O vacancy with added 2 H near the interface of amorphous Al2O3 on ZnO(11-20), 0.5 Å into the amorphous Al2O3 from interface 1 | HSE06 (remark: one site in one model; the passivant doesn't stay bonded at the defect; this method missed its lab check) | trap energy E_T − E_V for the +4/+2 transition, with respect to the ZnO valence band: 1.10 eV